Calculated properties

At the PBE+D3(BJ) level, ReWS2Se2 in No. 156 shows a crystal density of 8.937 g/cc, an average nearest-neighbour interatomic distance of 2.443 Å, an a of 3.187 Å, a c of 12.50 Å and a Re-site bond length averaged over the 6 nearest neighbours of 2.473 Å.